| crystal | symmetry | case | theory | remark | result |
|---|---|---|---|---|---|
| alpha-quartz silica | P3₂21 | nearest-neighbor Oᵢ–Zr_Si pair, charge -1, spin 1/2, about C1 symmetry | r2SCAN on HSE06 geometries | - | net spin on all the O atoms 1.03 electrons; net spin on all the Si atoms -0.01 electrons; net spin on all the Zr atoms -0.02 electrons |
| an Al vacancy near the interface of pseudomorphic Al0.5Ga0.5N on GaN(0001) | - | 1.6 Å into the Al0.5Ga0.5N from interface 1, the Ga face, (0001), of GaN against Al0.5Ga0.5N, at a site bonded to 4 N | HSE06 | one site in one model; a metastable level; a broken-symmetry spin state; this method missed its lab check | vertical level above valence band of GaN (charge +1 to 0) 1.05 eV; relaxation energy after the vertical transition (charge +1 to 0) 0.37 eV; vertical level above valence band of GaN (charge 0 to +1) 0.32 eV; relaxation energy after the vertical transition (charge 0 to +1) 0.36 eV; mass-weighted displacement ΔQ between the charge states (+1/0) 1.5 amu^½ Å |
| alpha-alumina | - | nearest-neighbor Y_Al–Hf_Al pair, charge -1, atom: O with 2 Al at 1.80 to 2.02 Å, 1 Hf at 2.05 Å and 1 Y at 2.09 Å, 2.0 Å from the defect | PBEsol ΔSCF on r2SCAN geometries | such values missed their lab check | core-level O 1s binding-energy shift (relative to the perfect crystal) -1.04 eV |
| gallium zinc oxide (amorphous, 1 Ga per 2 Zn) | - | O atom (bonded to 1 Ga and 2 Zn; to 1 Ga and 3 Zn without the defect; 3.01 Å from the defect) at an O vacancy (charge +2; the missing O was bonded to 1 Ga and 3 Zn; nearest metals Zn at 2.5 Å, Zn at 2.7 Å, Zn at 2.8 Å, Zn at 2.9 Å and Ga at 3.0 Å) | HSE06 on r2SCAN geometries | such values missed their lab check; a learned potential made the glass; includes a lasting rearrangement of the glass | quadrupole coupling C_Q of ¹⁷O 4.59 MHz |
| wurtzite AlN | P63mc | C on N's site next to Hf on Al's site, charge +1, spin 1/2, about C3v symmetry, nucleus: Hf with 3 N at 2.02 to 2.03 Å and 1 C at 2.09 Å, part of the defect, 2.09 Å from the atom with the most spin | r2SCAN on HSE06 geometries | the isotropic part lacks core polarization | isotropic ¹⁷⁷Hf hyperfine coupling a 355 MHz; axial ¹⁷⁷Hf hyperfine coupling b (A∥ = a + 2b) 21.7 MHz |
| dicobalt hexacarbonyl tert-butylacetylene adsorbed on fluorinated rutile TiO2(110), with 5.2 terminal F and 5.2 bridging F per nm² | - | coverage 0.65 per nm², intact | HSE06-D3//r2SCAN+rVV10 | not checked against measurements; its spin isn't that in which it was relaxed; the program warned about an electronic state; the gap nearly closes, so it's sensitive to the cell and method; depends on the slab's thickness; the surface is metastable, as it has a lower form | adsorption energy (negative if bound) -0.98 eV |
| Si(100)-2×1 with the dangling bond of every dimer atom saturated by one I | - | etch step (*Si)2(*SiI)SiI + HF(g) → (*Si)2(*SiI)SiF + HI(g) (HF replacing I), 1.18 nm² cell | transition-state theory on HSE06-D3(BJ)//r2SCAN+rVV10 with a CCSD(T) cluster correction | r2SCAN+rVV10 missed its lab check on barriers; includes the strain of a crowded layer | log10 of the rate of crossing the barrier in s⁻¹ (from the gas at 1 Torr, per free site, 25 °C) -18.5; log10 of the rate of crossing the barrier in s⁻¹ (from the gas at 1 Torr, per free site, 250 °C) -9.4; log10 of the rate of crossing the barrier in s⁻¹ (from the gas at 1 Torr, per free site, 600 °C) -4.4; log10 of the rate constant of crossing the barrier in s⁻¹ (from the adsorbed state, 25 °C) -12.5; log10 of the rate constant of crossing the barrier in s⁻¹ (from the adsorbed state, 250 °C) -2.3 |
| Zn₂SnO₄ (P₄₁₂₂):W_Zn 6.25%, 1.5×10²¹ cm⁻³ | - | periodic array of neutral dopants, site beside 6 O, at the undoped r2SCAN lattice, site symmetry 2, no spin-orbit coupling | LAK on r2SCAN geometries | the same calculation in HSE06 missed its lab check | rise of the absorption edge (undoped host with as many electrons in rigid bands) 1.357 eV; optical effective mass (undoped host with as many electrons in rigid bands) 0.466 m_e; unscreened plasma energy (undoped host with as many electrons in rigid bands) 2.14 eV |
| Hf(NH₂)Cl* → Hf(HCl)(NH)* on Hf/N-terminated HfN(100) | - | - | optB88-vdW//rev-vdW-DF2 | the same calculation in rev-vdW-DF2 missed its lab check | activation barrier from the adsorbed reactant 3.60 eV |
| chlorine-terminated m-HfO₂(1̄11) with a Cl surface density of 9.2 nm⁻² | - | reaction Hf(CH3COO)3* + Cl* + CH3COOH(g) → Hf(CH3COO)4* + HCl(g) at a top Hf atom (originally bonded to 4 O and 3 Cl), 1.31 nm² cell | ωB97M-V//r2SCAN+rVV10 | not checked against measurements; includes the strain of a crowded layer; may include a rearrangement of the surface | reaction energy of the ligand's uptake -0.33 eV |
| ionization of [Co(C₂H₃O₂)(H₂O)₅]²⁺ in water to H⁺ and the conjugate base [Co(C₂H₃O₂)(OH)(H₂O)₄]⁺ | - | ligand, in any protonation state: acetate | r2SCAN-D4/SMD//B3LYP-D4 with no outer waters and a literature proton hydration energy | the same calculation in ωB97M-V/SMD missed its lab check; the method's mean absolute error on like measurements is 4.0 log units | pKa at 25 °C -1.8 |
| the reaction Ru(cymene)(tmm)* → Ru(tmm)* + cymene* on Ru(0001) precovered with 5.0 H per nm² | - | 1.59 nm² cell, cymene: p-cymene, tmm: trimethylenemethane | RPBE//rev-vdW-DF2 | the search may have missed a lower arrangement of the layer; the saddle is mainly another motion than the bond's breaking; the clean surface's value is doubtful | energy of the transition state less that on the clean surface, both relative to the gas 0.25 eV |
| Ge(100)-2×1 with the dangling bond of every dimer atom saturated by one H | - | etch step (*Ge)2(*GeH)Ge• + Br2(g) → (*Ge)2(*GeH)GeBr + Br(g) (the dangling bond taking Br from Br2), 1.28 nm² cell | r2SCAN+rVV10 | this method missed its lab check on barriers; no saddle was found; other bonds change too; semilocal DFT tends to lower or remove radicals' barriers | overall barrier (largest rise from any state to a later one, desorption included) 1.22 eV |
| a-HfAl₂O₅ | - | one N2 molecule, at one cell's bottleneck, in a ring of 3 Al, 1 Hf and 4 O atoms, centred 1.99 Å from the nearest atom of the undisturbed glass, closest contact N to O 2.11 Å, at the transition state | r2SCAN+rVV10 | a learned potential made the glass; bonds of the glass change; for the intact gas, which may also react with the glass; the gas is partly an ion, which semilocal DFT favours; a lower path may be missing | harmonic wavenumber of the guest with the glass held still (highest mode) 2160 cm-1; harmonic wavenumber of the guest with the glass held still (2nd highest mode) 500 cm-1; harmonic wavenumber of the guest with the glass held still (3rd highest mode) 430 cm-1; harmonic wavenumber of the guest with the glass held still (4th highest mode) 400 cm-1; harmonic wavenumber of the guest with the glass held still (5th highest mode) 320 cm-1 |
| cubic boron nitride | F4̄3m | nearest-neighbor V_N–Si_B pair, charge -1, spin 1/2, about C1 symmetry, nucleus: B with 4 N at 1.55 to 1.57 Å, 2.48 Å from the atom with the most spin | HSE06 | in a test radical the isotropic part was over 25% off the all-electron value | isotropic ¹¹B hyperfine coupling a 13.2 MHz; axial ¹¹B hyperfine coupling b (A∥ = a + 2b) 1.90 MHz |
| gallium arsenide | - | nearest-neighbor Hᵢ–N_As pair, charge 0, C3v symmetry, local vibrational mode: the 3rd highest of 4, 2-fold degenerate | RPBE at r2SCAN's lattice | - | harmonic wavenumber (64-site cell, one k-point) 444 cm-1 |
| thermal ALD of CoSi on Co/Si-terminated CoSi(100) from Co(iPr-amd)2, then Si2Cl6, then H2 | - | doses: 10 Pa for 2 s then 100 Pa for 10 s then 100 Pa for 10 s, with 5 s purges, iPr-amd: N,N'-diisopropylacetamidinate | a mean-field microkinetic model on optB88-vdW//rev-vdW-DF2 (worse than guessing on published processes) | this model missed its lab check; growth from the precursor alone may be false; the precursor already loosens a ligand as it lands; the model has no sink for the precursor's carbon, so any that stays limits growth; unlimited, CVD-like growth from an endless supply of gas, off the film's composition, with solid C favoured | net Co growth per cycle (400 °C) 34 atoms/nm²; net Si growth per cycle (400 °C) 1.9 atoms/nm² |
| N vacancy near the interface of pseudomorphic Al₀.₂₅Ga₀.₇₅N on GaN(0001) | - | 3.5 Å into the Al0.25Ga0.75N from interface 1, the Ga face, (0001), of GaN against Al0.25Ga0.75N, total charge +1, reaction: the N vacancy + H2 → 2 H on its cations | r2SCAN | one path at one site in one model; the H2 is bound to the site; not checked against measurements | forward barrier 0.14 eV; reverse barrier 1.84 eV; reaction energy (final less initial state) -1.70 eV |
| reaction Al(dmap)(CH3)* → Al(dmap)* + CH3* on Al/Ni-terminated NiAl(110) precovered with 3.2 Al(CH3) per nm² | - | 0.94 nm² cell, dmap: 1-dimethylamino-2-propoxide | r2SCAN+rVV10//rev-vdW-DF2 | this method puts whole depositions too far uphill | reaction energy (each species adsorbed separately) 0.52 eV |
| GaN(10-10), with one OH on each top Ga and one H on each top N, after replacing 6.1 OH per nm² by Br | - | reaction OH(surface) + 1/2 Br2(g) → Br(surface) + 1/2 O2(g) + 1/2 H2(g), 0.99 nm² cell | HSE06//r2SCAN+rVV10 | not checked against measurements | mean reaction energy (from zero up to this coverage) 1.70 eV |
| reaction Rh(EtCp)(cod)* → Rh(cod)* + (EtCp)* on Rh(211) precovered with 7.3 CO per nm² | - | 1.78 nm² cell, cod: 1,5-cyclooctadiene | optB88-vdW//rev-vdW-DF2 | the same calculation in rev-vdW-DF2 missed its lab check on clean surfaces' barriers; the clean surface was searched harder than the layer | energy of the transition state less that on the clean surface, both relative to the gas 1.28 eV |
| Ni substituting for Al at the coincidence interface of RuAl(110) with O-terminated α-quartz SiO2(0001) | - | most stable site, one solute atom per 1.26 nm², matched at 10:6 surface cells, rotated by 0°, SiO2 strained by 1.1% and -1% | r2SCAN | an idealized interface, with no sites tried inside the SiO2; the partner has distorted; the host has moments that may be an artifact; the interface was relaxed in a higher electronic state | shortest Ni-Al distance from the solute 2.38 Å; shortest Ni-Ru distance from the solute 2.50 Å; shortest Ni-O distance from the solute 3.10 Å; Bader charge of the Ni solute -0.48 e; Hirshfeld magnetic moment of the Ni solute 0.26 μB; Voronoi volume of the Ni solute 13.1 Å³ |
| the reaction Si2H6* + F* → SiH3SiH2* + HF* on Si-terminated PtSi(011) (axes b < a < c) precovered with 5.1 F per nm² | - | 1.58 nm² cell | harmonic transition-state theory on RPBE//rev-vdW-DF2 | the surface itself rearranges; only an estimate, as no saddle converged | log10 of the backward rate constant in s⁻¹ (300 °C, per site at unit coverages) -3.0 |
| In-Ga-Zn oxide (amorphous, 1:4:1 metal atomic ratio) | - | O atom (of a hydroxyl; neighbours Ga at 1.90 Å (which has 4 O), Ga at 2.05 Å (5 O); H at 0.984 Å; 0.98 Å from the defect) at interstitial H (charge +1; as a hydroxyl; nearest metals Ga at 2.4 Å, Ga at 2.4 Å, Ga at 2.8 Å, Zn at 3.0 Å and Ga at 3.1 Å), 1 eV broadening, energy scale calibrated to ZnO's measured peak | r2SCAN with half a core hole | not checked against measurements; a learned potential made the glass | peak cross-section of the O K-edge absorption (the only peak) 1.57 Mb |